Computed values

At the r2SCAN meta-GGA level, Li₇BiSe₂ in P6₃/mmc shows a heat of formation of -1.07 eV/atom.

At the DFT (PBEsol) level, MgB₂C₂ in Pbcn shows a heat of formation of -0.12 eV/atom.

According to r2SCAN+rVV10, InNb₃O₆ in P-62m has a heat of formation of -2.34 eV/atom.

At the r2SCAN+rVV10 level, HfMo₆S₁₄I₄Br₂Cl₆ in C2/m shows a heat of formation of -0.91 eV/atom.

According to r2SCAN meta-GGA, MgHfZr₄N₆ in R-3m has a heat of formation of -1.85 eV/atom.

According to rev-vdW-DF2, Cs3Li2GeAsP2 in C222 has a heat of formation of -0.52 eV/atom.

According to r2SCAN+rVV10, Cs₂ZnSnSe₄ in C2/c has a heat of formation of -1.05 eV/atom.

At the r2SCAN meta-GGA level, Mn₃V₃O₈ in P1 shows a heat of formation of -2.35 eV/atom.

At the r2SCAN+rVV10 level, TiTe₂ in R-3m shows a heat of formation of -0.82 eV/atom. Experimentally, TiTe2 (P-3m1) has a formation enthalpy of -50.9 kcal/mol.

At the r2SCAN+rVV10 level, Ti₁₆N₁₇ in P-6m2 shows a heat of formation of -1.91 eV/atom.

According to r2SCAN meta-GGA, Ta₄HgBi₂ in I4/mmm has a heat of formation of 0.01 eV/atom.

At the r2SCAN meta-GGA level, Zn₂GeSiAs₄ in I-4 shows a heat of formation of -0.25 eV/atom.

At the r2SCAN meta-GGA level, Ba₇Ru₈O₃₂ in P-4 shows a heat of formation of -1.68 eV/atom.

At the r2SCAN meta-GGA level, La₂FeB₁₀ in Pbam shows a heat of formation of -0.58 eV/atom.

According to r2SCAN+rVV10, C4N4S3 in Pbcn has a heat of formation of 0.55 eV/atom.

According to r2SCAN+rVV10, CsCaSb in P4/nmm has a heat of formation of -1.03 eV/atom.

According to r2SCAN meta-GGA, Co2VN3 in Imm2 has a heat of formation of -0.38 eV/atom.

According to r2SCAN+rVV10, Ca₂Pt in Fd-3m has a heat of formation of -0.62 eV/atom.

According to r2SCAN meta-GGA, W₄CoNiB₄ in Pmmm has a heat of formation of -0.44 eV/atom.

According to r2SCAN meta-GGA, Nb4Mo3Ge in Im-3m has a heat of formation of -0.17 eV/atom.

According to r2SCAN meta-GGA, MgAgAl in Cmcm has a heat of formation of -0.15 eV/atom.

According to r2SCAN meta-GGA, BaTi₁₅C₁₂O₆ in P-31m has a heat of formation of -1.66 eV/atom.

At the r2SCAN meta-GGA level, Nb₂WO₈ in Pmmn shows a heat of formation of -2.67 eV/atom.

According to r2SCAN meta-GGA, LiMgAl₃P₄ in Pmn2₁ has a heat of formation of -0.73 eV/atom.